DFT results

With PET-OMAD-S+D3(BJ) (machine-learned potential), we obtain for magnesium cadmium zinc sulfide (Mg$_2$CdZnS$_4$) in I$\bar{4}$2m a bulk modulus of 66 GPa.

Calculations on intermetallic BaAu$_2$Ga$_2$ in I4/mmm with HSE06 hybrid DFT yield a bulk modulus of 56 GPa.